Calculated properties

Formula & Case & Functional & Remark & ΔG of adsorption at 200 °C and a pressure of 10 Pa, harmonic adsorbate model [eV] & ΔG of adsorption at 300 °C and a pressure of 10 Pa, harmonic adsorbate model [eV] & ΔG of adsorption at 400 °C and a pressure of 10 Pa, harmonic adsorbate model [eV] \\
\hline
AlCl on the Al/Cu-terminated η2-CuAl(001) surface, with a the longest and b the shortest cell axis & - & optB88-vdW//rev-vdW-DF2 & the same calculation in rev-vdW-DF2 missed its lab check on binding energies & -0.71 & -0.47 & -0.23 \\
HMe-amd adsorbed on Al/Ru-terminated RuAl(110) & HMe-amd: N,N'-dimethylacetamidine & r2SCAN+rVV10//rev-vdW-DF2 & the same calculation in rev-vdW-DF2 missed its lab check on binding energies; the slab's lower magnetic state isn't used & -0.72 & -0.40 & -0.08 \\